Simulation summary

tetragonal Ni₂Pd₁₁Sn₃ (space group No. 123) by PBEsol (remark: the magnetic order is undecided) => highest magnetic moment on any atom 0.78 μ_B, volume magnetization μ0M 0.00 T, absolute spin polarisation at the Fermi level 0.00 %, E(lowest non-FM order) − E(FM) 0.0 meV per magnetic atom
tetragonal Co₂Al₂S₅ (space group No. 119) by r2SCAN+rVV10 => net spin moment 0.00 μ_B/atom